Task: estimate the rev-vdW-DF2 result for the reaction CoH* → Co* + H* on Co/Si-terminated CoSi(100).
Answer: Co-H distance in the transition state (breaking bond) 2.94 Å, magnitude of the transition state's imaginary frequency (rigid slab) 407 cm-1, net Bader charge on the adsorbate in the transition state -0.43 e and zero-point correction to the forward barrier -0.05 eV

Q: What does rev-vdW-DF2 give for CoH(PF3)2(a) → Co(PF3)2(a) + H(a) on CoAl(110)-Al/Co (remark: the saddle has no imaginary mode on a rigid slab)?
A: The Co-H distance in the transition state (breaking bond) is 2.25 Å, the net Bader charge on the adsorbate in the transition state is -1.19 e and the zero-point correction to the forward barrier is -0.05 eV.